## oxygen vacancy (V_O) in low-density amorphous InGaZnO4 (ρ = 5.24 g/cm³), Fermi level at the conduction band edge, relative to ½O2
HSE06 hybrid DFT results
remark: a learned potential made the glass; not checked against measurements
root-mean-square deviation of the formation energy from its site average, charge +2: 0.66 eV
root-mean-square deviation of the formation energy from its site average, charge 0: 0.41 eV

## hydrolytic scission of the Si–N linkage of Si(OSiH3)3-NHSiH3, a molecular model of silicon oxynitride, facilitated by H3PO4 in aqueous medium, 1 M etchant, 3 more waters treated explicitly, associative channel
ωB97M-V/SMD//B3LYP-D4 results
remark: this method missed its lab check
product-complex free energy at 25 °C, referenced to the free reactants: -17.7 kJ mol⁻¹

## bare Ru(0001), reaction HfCl4 → HfCl3* + Cl* at a full inhibitor layer of N,N-dimethylaniline (bound by PhNMe2 → C8H10N* + ½ H2; 1.9 per nm²), 1.57 nm² cell
r²SCAN+rVV10 results
remark: not checked against measurements; the inhibitors move aside, over an unknown barrier
ΔE, separated reactants → adsorbed products: -0.09 eV

## porous organosilicate glass (SiCOH) with two methyl groups to three Si (modelled as Si27C18O45H54), reaction Si-CH3 + HCl → Si-Cl + CH4 of one molecule with one Si-CH3 bond, mean over 3 typical bonds
r²SCAN on r²SCAN+rVV10 geometries results
remark: barely checked against measurements; the glass is a bond-switching model; probably about 0.2 eV too low, to judge by coupled cluster on molecules
TS energy (relative to the isolated molecule and bare glass): 1.83 eV
barrier to reaction from the molecule's energetically most favourable state beside the bond: 2.03 eV

## baddeleyite-type hafnia, gold interstitial, spin magnetic moments of 0 and 1 μB in charge states +1 and 0, respectively
DD-r²SCAN results
remark: one charge is never the lowest (negative U); the host also self-traps holes; such values missed their lab check
classical (Franck-Condon) emission energy for radiative hole capture at charge 0: 3.32 eV
vertical valence-band-to-defect transition energy, initial charge +1: 5.79 eV

## bare TiN(100), reaction [C4H9O3P]H* + MoOCl4 → [C4H9O3P]MoOCl3* + HCl at a full inhibitor layer of butylphosphonic acid (bound by BuPO3H2 → PC4H10O3* + ½ H2; 5.6 per nm²), 1.78 nm² cell, gas at 10 Pa
transition-state theory on rev-vdW-DF2//r²SCAN+rVV10 results
remark: not checked against measurements; each molecule is taken to wait as the bound ion; from a constrained structure, not a true saddle; its electronic state is in doubt; the adsorbed precursor is ionized, so this holds only at about one per cell; with estimated vibrations
base-10 logarithm of the unimolecular rate constant from the adsorbed state in s⁻¹ at 400 °C: -37.1

## clean Cu(111), reaction Ru(tmm)(CO)3 → Ru(tmm)(CO)2* + CO* (Ru(tmm)(CO)3 = tricarbonyl(trimethylenemethane)ruthenium) at a full inhibitor layer of pyridine (bound by pyridine → C5H4N* + ½ H2; 4.7 per nm²), A = 1.48 nm², P = 10 Pa
transition-state theory on optB88-vdW//r²SCAN+rVV10 results
remark: not checked against measurements; a higher saddle may lie on the way; a surface atom is drawn up, over an unknown barrier; an unconfirmed saddle; the product can fall back, so it assumes a further step that takes 1 s; with estimated vibrations
log10 of net reaction events per site per second at 150 °C, disregarding competing reactions: -29.2
log10 of net reaction events per site per second at 250 °C, disregarding competing reactions: -26.2
log10 of net reaction events per site per second at 350 °C, disregarding competing reactions: -24.1

## SiO2 glass, one NO molecule, guest at the saddle point in one glass model's migration bottleneck, inside a ring with 7 Si and 7 O members, centred 2.22 Å from the nearest atom before gas insertion, tightest contact N to O 2.51 Å
r²SCAN+rVV10 results
remark: a learned potential made the glass; the search can miss sites where the gas takes an electron or reacts
harmonic wavenumber ν̃ of the highest-frequency guest mode in a rigid glass matrix: 1980 cm-1
2nd largest harmonic wavenumber of the guest species with the host immobilized: 260 cm-1
3rd highest harmonic frequency of the guest (host atoms fixed): 220 cm-1
4th highest harmonic frequency of the guest (host atoms fixed): 150 cm-1
5th highest harmonic frequency of the guest (host atoms fixed): 120 cm-1

## NiAl (nickel monoaluminide) [#221], O at a vacancy trap on the Al sublattice
r2SCAN meta-GGA results
remark: not checked against measurements; the lone vacancy reconstructs, with one Ni atom moved from its own site to a site of Al
base-10 logarithm of the number of vacancies per host atom needed to bind half of the oxygen atoms at 100 °C: -20.5
base-10 logarithm of the number of vacancies per host atom needed to bind half of the oxygen atoms at 400 °C: -11.0
base-10 logarithm of the number of vacancies per host atom needed to bind half of the oxygen atoms at 800 °C: -6.6

## F⁻ attack on a Ge(SiH3)2(OH)-SiH3 cluster representing SiGe with Ge–Si bond rupture in aqueous medium, 1 M etchant, 3 more waters treated explicitly, associative channel
ωB97M-V/SMD//B3LYP-D4 results
remark: this method missed its lab check; the change with temperature is unreliable; ωB97M-V's barriers for Ge and SiGe are far above those from measured etch rates
largest free energy barrier at 80 °C measured from the reactants or any preceding minimum: 153.0 kJ mol⁻¹
common logarithm of the transition-state theory (TST) rate per bond per second in 1 molar etchant at 80 °C: -9.8

## the reaction C2H6* → C2H5* + H* on Ru/Si-terminated CsCl-type RuSi(110)
harmonic transition-state theory on rev-vdW-DF2 results
remark: this method missed its lab check on barriers
log10(k1/s⁻¹), forward step, T = 200 °C: 2.2
log10(k1/s⁻¹), forward step, T = 300 °C: 3.8
log10(k1/s⁻¹), forward step, T = 400 °C: 5.0
log10 of the reverse rate constant in s⁻¹ at 300 °C, per site at unit coverages: 8.8
log10 of the reactive uptake coefficient per gas-surface collision at T = 300 °C: -8.4

## the reaction SiH2F2* → SiH2F* + F* on Mo(110)
harmonic transition-state theory on optB88-vdW//rev-vdW-DF2 results
remark: the same calculation in rev-vdW-DF2 missed its lab check on barriers; it probably has a faster way to split
log10(k1/s⁻¹), forward step, T = 200 °C: 7.5
log10(k1/s⁻¹), forward step, T = 300 °C: 8.4
log10(k1/s⁻¹), forward step, T = 400 °C: 9.1
log10 of the reverse rate constant in s⁻¹ at 300 °C, per site at unit coverages: 7.5
log10 of the reactive uptake coefficient per gas-surface collision at T = 300 °C: 0.0

## oxygen interstitial defect in amorphous In-Ga-Zn oxide of metal composition In:Ga:Zn = 1:1:2, charge 0, as a peroxide ion, with O bonded to Ga at 1.96 Å, Zn at 2.06 Å, and O bonded to Ga at 1.88 Å, Zn at 1.93 Å
r2SCAN meta-GGA results
remark: a learned potential made the glass; the holes would rather be in the valence band
O–O bond distance: 1.479 angstrom
highest harmonic vibrational frequency of the defect atoms (host fixed): 872 cm-1
Bader charge averaged over those O atoms: -0.70 e

## reaction dmap* → CH3N(CH3)CH2C(CH3)O* + H* on Si-terminated NiSi2(111), dmap: 1-dimethylamino-2-propoxide
rev-vdW-DF2 results
remark: not checked against measurements
reaction energy at infinite separation of the adsorbed species: 0.61 eV

## inward hopping of F atoms at the NiSi(111) surface with Ni/Si termination, axes b < a < c, the most weakly bound atom of an adsorbed layer of 10.4 F atoms/nm² (8 per cell), with the others left on the surface, from its most stable site on the surface to that up to 2.15 Å deep
rev-vdW-DF2 results
remark: not checked against measurements; metastable, as a structure with a displaced host atom lies lower; the saddle leads to a state with another adatom moved
ν0(300 °C): 3.7e+12 s⁻¹

## Si(110), with one H on each top Si atom, etch step (*Si)(*SiH)2SiF + HCl(g) → (*SiH)2SiClF + *SiH (HCl breaking the Si-Si back bond), 1.25 nm² cell
HSE06-D3(BJ)//r²SCAN+rVV10 with a CCSD(T) cluster correction results
remark: not checked against measurements
initial-state adsorption energy Ead (negative for binding): -0.23 eV
energy of the product state with respect to the non-interacting reactants: -0.58 eV

## initially bare amorphous Al2O3, after replacing 9.9 O per nm² by 2 F each, reaction O(surface) + 2 HF(g) → 2 F(surface) + H2O(g), 1.11 nm² cell
(RPA+rSE)@PBEsol//r²SCAN+rVV10 results
remark: not checked against measurements; a rebuilt layer, which a real surface needn't reach; one patch of a glass that a learned potential made; the slab may be too thin
coverage-averaged reaction energy, 0 → this coverage: -1.81 eV

## β-Si3N4(0001) with 6.0 OH and 6.0 NH per nm², tricarbonyl(trimethylenemethane)ruthenium adsorbed on a full inhibitor layer of (dimethylamino)trimethylsilane (bound by SiMe3(NMe2) + H* → SiC3H9* + C2H7N; 2.0 per nm²), 1.50 nm² cell
r²SCAN+rVV10 results
remark: the slab has a lower form
minimum interatomic distance between C of the adsorbed molecule and H of the inhibitor layer: 2.78 angstrom
Δz of the precursor's Ru from the undisturbed layer's top heavy atom, positive above it: 3.4 angstrom
net Bader charge of the adsorbed molecule: 0.00 e

## VSi2 [P6222]
r2SCAN meta-GGA results
E_f: -0.46 eV/atom
measured: formation enthalpy = -30 kcal/mol (298 K)

## clean Co(0001), ordered monolayer of the amine C12H27N (R-NH2 → RNH2*, R = dodecyl), grafting density 5.44 molecules/nm², 2 per simulation cell
rev-vdW-DF2 results
total number of gauche linkages in the tails: 0 per cell
mean number of surface anchoring bonds: 1 per molecule
average adsorbate–substrate bond length d(N–Co): 2.16 angstrom

## bare W(110), reaction Hf(NEtMe)4 → C12H31HfN4* + H* (by C-H scission; Hf(NEtMe)4 = tetrakis(ethylmethylamido)hafnium) at a full inhibitor layer of 3-hexyne (bound by hexyne → C6H9* + ½ H2; 3.4 per nm²), 1.48 nm² cell
r²SCAN+rVV10 results
Bader charge of the reacting C atom at the transition state: -0.26 e
Bader charge of the reacting H atom at the transition state: -0.19 e

## TaCl5 on clean Ge(100)-p(2×2) with buckled dimers, undissociated, 0.78 molecules/nm²
RPBE-D3//r²SCAN+rVV10 results
remark: the same calculation in r2SCAN+rVV10 missed its lab check
binding energy to the surface (negative if bound): -1.41 eV

## adsorbed HF on rutile TiO2(110) after fluorination to 5.2 terminal plus 5.2 bridging F per nm², undissociated, 0.87 molecules/nm²
ωB97M-V//r²SCAN+rVV10 results
remark: not checked against measurements; depends on the slab's thickness; the surface is metastable, as it has a lower form
binding energy to the surface (negative if bound): -0.25 eV

## TiSi2(001) (Strukturbericht C54, clean surface), N atom (bonded to 2 C and Si, and to Ti of the surface; one of 2 alike) of intact adsorbed SiH2(NEt2)2, at a coverage of 0.64/nm²
r²SCAN on r²SCAN+rVV10 geometries results
remark: the thin slab distorts; the surface is metastable, as it has a lower form; partly dissociated, with a bond stretched by over 18%
N Bader charge (ground state): -1.37 e
Bader atomic charge q(N) in the core-hole final state, hole charge counted: -1.25 e
Bader electron gain ΔN of the adsorbate in response to core ionization (overestimates the transferred charge): 0.66